Calculated properties

formula, case, method, remark, result
TiI₄/SiH₂I₂ thermal ALD process for TiSi₂ on Si-terminated C49 TiSi₂(021) (a < c < b setting), "doses: 10 Pa for 2 s then 100 Pa for 10 s, with 5 s purges", a mean-field microkinetic model on r2SCAN+rVV10//rev-vdW-DF2 (worse than guessing on published processes), "this model missed its lab check; etching; that may be false, as this functional puts deposition too far uphill", net Si growth per cycle (400 °C) -0.43 atoms/nm²; net Ti growth per cycle (400 °C) -0.21 atoms/nm²
"thermal ALD of WSi2 on Si-terminated tetragonal WSi2(112) from W(CO)6, then Si3H8", "doses: 10 Pa for 2 s then 100 Pa for 10 s, with 5 s purges", a mean-field microkinetic model on r2SCAN+rVV10//rev-vdW-DF2 (worse than guessing on published processes), "this model missed its lab check; growth from the precursor alone may be false; the model has no sink for the precursor's carbon, so any that stays limits growth; saturation is unsure, as dense layers rebuild the surface; no growth of WSi2, with solid C favoured; that may be false, as this functional puts deposition too far uphill", net Si growth per cycle (100 °C) 0.00 atoms/nm²; net W growth per cycle (100 °C) 0.00 atoms/nm²